Calculated properties

We ran hybrid DFT (HSE06) on Sb on Si's site next to a vacancy of Si in diamond cubic Si [Fd-3m] (charge -2, spin 1/2, about D3d symmetry, nucleus: Si with 4 Si at 2.34 to 2.37 Å, 2.34 Å from the atom with the most spin, mean of 12 alike) (remark: probably depends on the cell's size; sensitive to the k-mesh; the isotropic part lacks core polarization) and found that its smallest-magnitude principal value of the ²⁹Si hyperfine tensor is 4.06 MHz, its ²⁹Si hyperfine parameter A_2 (principal values ordered by magnitude) is 4.46 MHz and its ²⁹Si HF tensor principal value A_ii (largest in magnitude) is 5.17 MHz.